Computed values

HSE06 run on θ-alumina, H interstitial defect neighboring a Si substitutional on Al, charge +1, spin 1/2, on the Al site with 4 O at a mean 1.77 Å, about C1 symmetry, nucleus: O with 1 Si at 1.66 Å and 2 Al at 1.81 to 1.91 Å, 2.47 Å from the atom with the most spin (remark: this charge is never the stable one) finished: ¹⁷O HFC principal value Aii (lowest in magnitude) = -31.7 MHz, intermediate-magnitude principal value of the ¹⁷O hyperfine tensor = -31.9 MHz, largest-magnitude principal value of the ¹⁷O hyperfine tensor = -57.4 MHz, core spin-polarisation contribution to A_iso(¹⁷O) = 6.09 MHz
r²SCAN+rVV10 run on bulk InF3 [R-3c], etch reaction InF3(s) + 2 CH3SH(g) → InF(SCH3)2(g) + 2 HF(g) finished: ΔE_overall per atom removed = 2.81 eV
ωB97M-V//ωB97X-D3(BJ) run on gas-phase dissociation MnCp(CO)(NH3)⁻ (in loosely held pieces) → Mn(CO)(NH3) + Cp⁻ (remark: not checked against measurements; spin-contaminated) finished: ΔE of dissociation at 0 K = 1.70 eV
transition-state theory on rev-vdW-DF2//r²SCAN+rVV10 run on six-coordinate site of α-AlF3(01-12), ligand transfer F* + Al(C2H5)3 → C2H5* + AlF(C2H5)2, which hands C2H5 to a top Al atom (originally bonded to 6 F), cell area 1.92 nm² (remark: r2SCAN+rVV10 missed its lab check on barriers; a higher saddle may lie on the way; a lower path may exist; the products lie above the transition state) finished: lg(k/s⁻¹) at 150 °C, reactant already adsorbed = -1.0, lg(k/s⁻¹) at 250 °C, reactant already adsorbed = 1.6, lg(k/s⁻¹) at 350 °C, reactant already adsorbed = 3.4
transition-state theory with Eckart tunneling on ωB97M-V//ωB97X-D3(BJ) run on the gas-phase oxidative addition RhCl(PF3) + HF → RhHClF(PF3) (remark: this method missed its lab check on rates; needs a change of spin, so may be far slower; another path, which needs no crossing of spins, may set the rate; may be far slower at low pressure) finished: log10 of the high-pressure rate constant k∞ (cm³ molecule⁻¹ s⁻¹) on the singlet potential energy surface at T = 100 °C = -18.3, log10 of the high-pressure rate constant k∞ (cm³ molecule⁻¹ s⁻¹) on the singlet potential energy surface at T = 200 °C = -17.3, log10 of the high-pressure rate constant k∞ (cm³ molecule⁻¹ s⁻¹) on the singlet potential energy surface at T = 300 °C = -16.6, log10 of the high-pressure rate constant k∞ (cm³ molecule⁻¹ s⁻¹) on the singlet potential energy surface at T = 400 °C = -16.0
rev-vdW-DF2 run on 3-atom bismuth nucleus on the surface of monolayer MoSe2, lowest-energy structure found, unreacted with the surface (remark: the same calculation in r2SCAN+rVV10 missed its lab check) finished: binding energy per atom relative to isolated adatoms (positive = bound) = 1.59 eV, reaction energy for cluster(N) → cluster(N−1) + isolated adatom, all adsorbed = 2.21 eV, mean adsorption energy per atom relative to free atoms (positive = exothermic) = 2.00 eV
r²SCAN ΔSCF on r²SCAN+rVV10 geometries run on aminated m-HfO2(001) with 3.8 bridging NH2/nm² and 3.8 bridging OH/nm², surface Hf atom (bonded to 5 O and N, and to O of the adsorbate; 1.2 Å below the adsorbate-free surface's top heavy atom) beside intact adsorbed HCOOH, adsorbed at a surface density of 0.95 × 10¹⁴ per cm² (remark: its lab check passed, but had no case like this; the surface is metastable, as it has a lower form; at best metastable, as a reacted form is lower; less sure for a transition metal in a compound) finished: Hf 4f7/2 BE shift from the substrate signal = -0.08 eV, initial-state component of the Hf 4f7/2 binding energy shift with respect to the substrate line = -0.24 eV, screening component of the substrate-referenced hafnium 4f7/2 binding-energy shift = 0.16 eV
r²SCAN run on interstitial O near the interface of amorphous Hf0.5Zr0.5O2 on amorphous SiO2, 4.0 Å into the amorphous Hf0.5Zr0.5O2 from interface 1, bonded to 3 Hf + 1 O at charge +2, bonded to 1 Hf + 1 Si at charge -2, Fermi level at the VBM of amorphous Hf0.5Zr0.5O2, against O2 molecules (remark: one site in one model; the defect moves or rebonds away from this site; not checked against measurements) finished: ΔEf, charge state 0 = 0.98 eV
DD-r²SCAN run on cubic diamond (carbon), Mg substitutional neighboring an Al substitutional, energetically preferred configuration in each charge state finished: relaxation volume in charge state 0 = 16.3 Å^3, lower bound over defect orientations of the formation energy change per unit tensile biaxial strain in the (001) plane, defect charge 0 = -894 meV/%, upper bound over defect orientations of the formation energy change per unit tensile biaxial strain in the (001) plane, defect charge 0 = -829 meV/%, strain derivative of the defect formation energy for uniaxial stress along [110] (tensile strain positive), charge state 0, minimum over defect orientations = -610 meV/%, rate of change of the formation energy with uniaxial-stress tensile strain along [110], q = 0, highest value over orientations = -274 meV/%
r²SCAN run on Ga-Zn-O in the amorphous phase (Ga:Zn at. ratio 1:5), Ga atom (bonded to 4 O; 3.85 Å from the defect) at an O vacancy holding one H (charge -1; as H on metal; the missing O was bonded to 1 Ga and 3 Zn; nearest metals Zn at 1.6 Å, Zn at 2.2 Å, Zn at 2.2 Å, Ga at 2.3 Å and Zn at 3.3 Å) (remark: not checked against measurements; a learned potential made the glass; it may ionize in a larger cell; metals trap two of the electrons, and in HSE06 such forms are almost never as stable as charge +1; without the cell's charged background, about 0.2 eV higher per unit of positive charge; with the core hole its sign may differ) finished: initial-state Ga 1s core-level binding energy shift relative to the Ga average in the defect-free film = -0.18 eV, Ga 1s binding energy shift in the initial-state approximation, relative to the same atom without the defect = 0.35 eV
r²SCAN + T-matrix and Boltzmann transport run on baddeleyite (zirconia), Fe interstitial defect, 1 × 10^20 defects per cm^3, each with charge +3 and 3 unpaired electrons, no scattering by free carriers, mean over crystal directions (remark: this method missed its lab check on dopants that give free carriers; the defect's scattering is probably a little low; leaves out scattering by the defect's spin or reorientation; the host's anharmonic force constants fit less well than usual) finished: relative reduction in κph (300 K) = 19 %, Δ(1/κ) at 300 K = 22 m K/kW
PBEsol ΔSCF on r²SCAN geometries run on ordered Hf0.5Zr0.5O2 [Pc], Sc substitutional on Hf neighboring a Mg substitutional on Hf, polar orthorhombic phase, Hf and Zr in alternate (001) planes, charge -1, atom: Mg with 7 O at 1.98 to 2.39 Å, part of the defect (remark: such values missed their lab check, which had only other elements; the frozen core may make Mg's shifts 10 to 20% too large) finished: Mg 2p BE shift referenced to the magnesium-on-hafnium defect with charge -2 = -0.01 eV
harmonic transition-state theory on r²SCAN+rVV10//rev-vdW-DF2 run on I loss from adsorbed ScI3 to give ScI2* and I* on the Al/Sc termination of Al3Sc(111) after preadsorption of 3.4 CH3CH(CH2)CH3/nm², A = 1.16 nm² (remark: the same calculation in rev-vdW-DF2 missed its lab check on clean surfaces' barriers; the layer rearranges into a higher form than its reference, and a lower one may exist; the barrier may be too high, as the path starts above the reactants' lowest state; the saddle has no imaginary mode on a rigid slab; may be too fast, as any rise to the separated fragments isn't counted) finished: log10(k1/s⁻¹), forward step, T = 200 °C = 7.3, log10(k1/s⁻¹), forward step, T = 300 °C = 8.2, log10(k1/s⁻¹), forward step, T = 400 °C = 8.8
r²SCAN with HSE06 band edges run on luzonite Ga0.75Al0.25As, Mn substitutional on Al, ordered alloy (remark: not converged with the cell's size; less sure for a partly filled d or f shell; this method missed its lab check) finished: (0/1-) level relative to the valence band maximum = 0.25 eV, (0/1-) level's depth below the conduction band minimum = 1.42 eV
RPBE-D3//r²SCAN+rVV10 run on SiH3(NMe2) adsorbed on α-cristobalite SiO2(101) with 4.9 NH2 per nm², non-dissociative adsorption, θ = 0.61 nm⁻² (remark: not checked against measurements; the surface is metastable, as it has a lower form) finished: adsorption energy (negative if bound) = -0.49 eV
LC-ωPBE run on Si dangling bond (three O back bonds) near the SiO2/Si(001) interface (model 4), 3.3 Å into the amorphous SiO2 from interface 1, total charge 0, reaction: Si• + HF → Si-F + H (remark: one path at one site in one model; the released atom ends up bonded, not free; not checked against measurements) finished: saddle-point energy relative to the neutral dangling bond and HF at infinite separation = 1.22 eV